[r²SCAN] NaBiO2 [C2/c]: energy of formation = -1.48 eV/atom